First-principles data

According to r2SCAN+U, triclinic Li3CoNbO5 (#1) has a net spin moment of 0.00 μ_B/atom.

At the GGA-PBE level, tetragonal Ta2RhB2 (#128) shows a crystal density of 13.50 g/cc, a formation energy with respect to competing phases of 70 meV/atom, an atomisation energy per atom of 7.57 eV/atom and a total density of states (TDOS) at EF of 0.54 per eV per atom.